Simulation summary

Cs2MgGeTe2Se2 [Cc] by HSE06+D3 => calculated bandgap 2.11 eV
KCu3WS4 [P21] by HSE06 => calculated bandgap 0.92 eV
perovskite CaMoO3 by r²SCAN+U => calculated bandgap 1.26 eV
tetragonal HgCd35Te28Se8 [P-4m2] by HSE06 => calculated bandgap 1.00 eV
rhombohedral GdRu15RhGe15 [R3] by HSE06 => calculated bandgap 0.22 eV
monoclinic Bi2Zr5O13 [P21/c] by HSE06 => calculated bandgap 3.55 eV
Gd15TiO24 [R-3] by HSE06 => calculated bandgap 2.37 eV
PbVO3 [P4mm] by HSE06 => calculated bandgap 3.18 eV